First-principles data

[GGA-PBE] marcasite-type ruthenium diarsenide, +3% equibiaxial strain in (001), other strain components zero: lowest optical phonon at the zone centre (negative if imaginary) = 116.6 cm⁻¹
[PET-OMat-S (machine-learned potential)] Ge3SSe2 in I4/mmm, tetragonal: lowest optical phonon at the zone centre (negative if imaginary) = -128.1 cm⁻¹
[GGA-PBE] CdZn3Te4 in Cm, monoclinic, pressurized to 12 GPa: lowest optical phonon at the zone centre (negative if imaginary) = 11.70 cm⁻¹
[WC] FeSi-type cobalt monosilicide: lowest optical phonon at the zone centre (negative if imaginary) = 197.9 cm⁻¹
[PBE+D3(BJ)] alpha-HgI2 in P42/nmc, +1.2% biaxial strain in the (001) plane: lowest optical phonon at the zone centre (negative if imaginary) = 14.87 cm⁻¹
[r²SCAN] TeO3 (tellurium(VI) oxide) in R-3c, rhombohedral: lowest optical phonon at the zone centre (negative if imaginary) = 226.5 cm⁻¹
[GGA-PBE] PbGe2C in P-6m2, hexagonal (remark: doubtful: differences from other cells or methods may come from unequal k-meshes, smearings or other settings): lowest optical phonon at the zone centre (negative if imaginary) = 32.66 cm⁻¹
[PBE+D3(BJ)] CaMgAsI in Pmm2, +3% biaxial strain in the (001) plane, other dimensions held: lowest optical phonon at the zone centre (negative if imaginary) = 45.12 cm⁻¹
[PET-OMat-S+D3(BJ) (machine-learned potential)] Mg2PBr in R3m, rhombohedral: lowest optical phonon at the zone centre (negative if imaginary) = 47.08 cm⁻¹
[GGA-PBE] rock salt caesium iodide, -3% equibiaxial strain in (001): lowest optical phonon at the zone centre (negative if imaginary) = 46.68 cm⁻¹
[r²SCAN] NaTe2O6 in Fd-3m, cubic: lowest optical phonon at the zone centre (negative if imaginary) = -87.84 cm⁻¹
[CHGNet 0.3.0+D3(BJ) (machine-learned potential)] Sc2AlN3 in Immm, orthorhombic: lowest optical phonon at the zone centre (negative if imaginary) = 188.1 cm⁻¹
[PET-OMat-S (machine-learned potential)] Ti3Co3Ge2Si in P-6: lowest optical phonon at the zone centre (negative if imaginary) = 45.41 cm⁻¹
[GGA-PBE] WCo2Al in P4/mmm, tetragonal, in the NbCo2Al lattice: lowest optical phonon at the zone centre (negative if imaginary) = 142.5 cm⁻¹
[PET-OMat-S (machine-learned potential)] In2GaNAs2 in Imm2: lowest optical phonon at the zone centre (negative if imaginary) = 46.73 cm⁻¹
[GGA-PBEsol] cubic tripotassium bismuthide, uniaxial ε_[110] = +2%, ε_⊥ = 0: lowest optical phonon at the zone centre (negative if imaginary) = 46.58 cm⁻¹
[PET-OMAD-S (machine-learned potential)] In2PAs in P-4m2, tetragonal, pressurized to 1 GPa: lowest optical phonon at the zone centre (negative if imaginary) = 55.83 cm⁻¹
[MACE-MPA-0 (machine-learned potential)] Hg3SiTe in Pmmm, orthorhombic: lowest optical phonon at the zone centre (negative if imaginary) = 19.41 cm⁻¹
[GGA-PBEsol] RhCd2 in P4/mmm: lowest optical phonon at the zone centre (negative if imaginary) = 81.42 cm⁻¹
[SevenNet-l3i5 (machine-learned potential)] FeInGaO4 in R3m, rhombohedral (remark: not the ground state): lowest optical phonon at the zone centre (negative if imaginary) = 80.76 cm⁻¹
[GGA-PBEsol] orthorhombic tridymite (silicon(IV) oxide) in C222_1, orthorhombic: lowest optical phonon at the zone centre (negative if imaginary) = 44.81 cm⁻¹, mean electronic relative permittivity = 2.215, long-wavelength refractive index (mean over directions) = 1.488 [lab value: SiO2 (amorphous): electronic permittivity 2.25, refractive index 1.46 (glass)]
[optB88-vdW] hcp Li in P63/mmc, +3.6% biaxial strain in the (11-20) plane, other dimensions held: lowest optical phonon at the zone centre (negative if imaginary) = 128.1 cm⁻¹
[GGA-PBE] Ga2AlPAs2 in P3m1, trigonal, +0.5% equibiaxial strain in (0001): lowest optical phonon at the zone centre (negative if imaginary) = 60.31 cm⁻¹
[GGA-PBEsol] Li3BiTe3 in R3c, rhombohedral: lowest optical phonon at the zone centre (negative if imaginary) = 26.28 cm⁻¹, mean electronic relative permittivity = 8.977
[MACE-MPA-0 (machine-learned potential)] GeScSbSe4 in I-4m2, tetragonal: lowest optical phonon at the zone centre (negative if imaginary) = -54.66 cm⁻¹
[GGA-PBEsol] AlB4N5 in R3m, rhombohedral: lowest optical phonon at the zone centre (negative if imaginary) = 173.5 cm⁻¹
[GGA-PBE] Ag5CuSn2 in Pmm2, orthorhombic: lowest optical phonon at the zone centre (negative if imaginary) = 51.01 cm⁻¹
[PET-OMat-S (machine-learned potential)] Cr3Si4As2 in C222, orthorhombic: lowest optical phonon at the zone centre (negative if imaginary) = 95.78 cm⁻¹
[GGA-PBEsol] GaAlNP in P3m1, +3% uniaxial strain along [0001], other dimensions held: lowest optical phonon at the zone centre (negative if imaginary) = 121.9 cm⁻¹
[PET-OMat-S (machine-learned potential)] Te2MoO9 in Cmmm, orthorhombic: lowest optical phonon at the zone centre (negative if imaginary) = -334.6 cm⁻¹
[r²SCAN+rVV10] 1T-tantalum(IV) selenide, -3% equibiaxial strain in (0001), other strain components zero: lowest optical phonon at the zone centre (negative if imaginary) = 160.8 cm⁻¹
[MACE-MPA-0 (machine-learned potential)] Ca2TiSnO6 in Pmm2, orthorhombic: lowest optical phonon at the zone centre (negative if imaginary) = 54.91 cm⁻¹